monoclinic CdSnO<sub>3</sub> (cadmium tin oxide) (space group No. 12), (001) face, 7.0 Å film; SevenNet-l3i5 (machine-learned potential); E<sub>surf</sub> 0.8 J/m^2
L10 NiCu (space group No. 123), (101) face, 10.0 Å film; PET-MAD-S 1.6 (machine-learned potential); E<sub>surf</sub> 2.0 J/m^2